According to DFT (r2SCAN), the AgDyO2 (01-12) surface (R-3m, #166) has a surface energy of 0.8 J/m2.

According to r2SCAN+rVV10, RhNb9Se20 (P-1) has a bulk modulus of 37 GPa.

At the a hydrogen-like model (on r2SCAN+rVV10's band mass) level, tellurium replacing phosphorus in BiGa2P (I-42d, #122) (remark: a hydrogen-like estimate) shows a defect's donor level by HSE06, below the conduction-band bottom of 0.00 eV and a defect's deepest level by HSE06, from the nearer band edge of 0.00 eV.

When CuGa2O4 (amorphous) is measured, the optical gap is 3.59 eV (film, as-deposited by RF sputtering, not crystallized, Tauc plot). According to r2SCAN+U, inverse spinel CuGa2O4 (Imma, #74) has a calculated band gap of 2.0 eV.

At the an estimate of the branch point (r2SCAN+U+rVV10) level, inverse spinel Ga2NiO4 (Imma, #74) (remark: by a rule for s and p bands) shows a height of the branch point above the valence-band top of 2.01 eV.

At the the study of doping limits (r2SCAN+rVV10, against HSE06's band edges) level, GeIn2Se (I-42d, #122) shows a n-type doping limit below the conduction-band bottom of -0.69 eV, a p-type doping limit above the valence-band top of 0.37 eV and a lower doping limit of -0.69 eV.

According to r2SCAN+rVV10, I6Li3Sc (C2, #5) has a formation energy of -1.4 eV/atom.

At the r2SCAN+rVV10 level, GeMg6O8 (Fm-3m, #225) shows a bulk modulus of 154 GPa.

At the DFT (r2SCAN) level, NaCl-type MgSe shows a shear modulus of 47 GPa and a Young's modulus of 113 GPa.

According to DFT (r2SCAN), the Co2CuY2 (001) surface (Immm, #71) has a surface energy of 1.1 J/m2.

At the BEEF-vdW, on RPBE's structures level, the MgSnZn (10-12) surface (P63mc, #186) (slab: large) shows an adsorption energy of CO by BEEF-vdW of -0.42 eV.

According to DFT (r2SCAN), B2Co13Y3 (P6/mmm, #191) has a formation energy of -0.2 eV/atom.

According to r2SCAN+rVV10, NNd3S3 (Pnma, #62) has a volume of 23 Å³/atom.

According to DD-RSH-CAM with spin-orbit coupling, S2SeZn3 (P3m1, #156) has a calculated band gap of 3.2 eV.

According to DFT (r2SCAN), Al2CaO4 (P21, #4) has a magnetic moment of 0.0 μB/atom.

At the hybrid DFT (HSE06) level, AsLaO4 (I41/a, #88) shows a calculated least direct gap of 6.35 eV, a density of 5.79 g/cm³ and an energy above competing phases of 9 meV/atom.

According to r2SCAN+rVV10, AsCoLi (P4/nmm, #129) has a density of 5.64 g/cm³, an energy above competing phases of 9 meV/atom, a cohesive energy of 3.68 eV/atom and a states at Fermi level of 0.59 per eV per atom.

According to r2SCAN+rVV10, In36ReSe17Te18 (P3m1, #156) has a bulk modulus of 29 GPa.

At the hybrid DFT (HSE06) level, Ca2IN (P63/mmc, #194) shows a formation energy of -1.2 eV/atom.

According to hybrid DFT (HSE06), majindeite (Mg2Mo3O8) has a magnetic moment of 0.0 μB/atom.

According to DFT (r2SCAN), Al3C3Sc (P63/mmc, #194) has a formation energy of -0.5 eV/atom.

At the r2SCAN+U level, the Fe5Ho3O12 garnet (100) surface shows an adsorption energy of H on an anion of -2.18 eV.

At the DFT (r2SCAN) level, Fe7Ni (Im-3m) shows an energy of the cheapest swap of two unlike atoms of 0.02 eV.

At the the study of doping limits (r2SCAN+rVV10, against HSE06's band edges) level, AlLiSe2 (I-42d, #122) shows a p-type doping limit above the valence-band top of 0.49 eV and a n-type doping limit below the conduction-band bottom of 0.65 eV.